Simulation summary

O-site H (H_O) in a low-density amorphous InGaZnO4 model (4.75 g/cm³), averaged over sites; r2SCAN + transition-state theory (remark: a learned potential made the glass; not checked against measurements); log10 of the lowest-barrier hop's rate per second (charge +1, H moves among the metals, at 100 °C) -6.6; log10 of the lowest-barrier hop's rate per second (charge +1, H moves among the metals, at 250 °C) -0.7; log10 of the lowest-barrier hop's rate per second (charge +1, H moves among the metals, at 400 °C) 2.6